DFT results

non-crystalline Ta2O5 with 4.7 surface OH groups per square nanometer, reaction Ru(tmm)(CO)3 → Ru(tmm)(CO)2* + CO (Ru(tmm)(CO)3 = tricarbonyl(trimethylenemethane)ruthenium) at a full inhibitor layer of butanethiol (bound by BuSH + OH* → C4H9S* + H2O; 3.1 per nm²), less one molecule per cell,, 1.27 nm² cell, gas at 10 Pa
functional: transition-state theory on ωB97M-V//r²SCAN+rVV10
remark: not checked against measurements; an unconfirmed saddle; one patch of a glass that a learned potential made; the slab has a lower form; with estimated vibrations
log10 of the net rate per site in s⁻¹, ignoring competing reactions (150 °C): -15.8
log10 of the net rate per site in s⁻¹, ignoring competing reactions (250 °C): -12.9
log10 of the net rate per site in s⁻¹, ignoring competing reactions (350 °C): -11.0

clean (0001) facet of Ru, reaction Hf(NO3)4 → HfN4O12* (with its ring open) at a full inhibitor layer of bis(dimethylamino)dimethylsilane (bound by SiMe2(NMe2)2 → SiC6H17N2* + ½ H2; 1.9 per nm²), 1.57 nm² cell, gas at 10 Pa
functional: transition-state theory on optB88-vdW//r²SCAN+rVV10
remark: not checked against measurements; the inhibitors move aside, over an unknown barrier; with estimated vibrations
log10 of the net rate per site in s⁻¹, ignoring competing reactions (150 °C): 4.1
log10 of the net rate per site in s⁻¹, ignoring competing reactions (250 °C): 4.0
log10 of the net rate per site in s⁻¹, ignoring competing reactions (350 °C): 4.0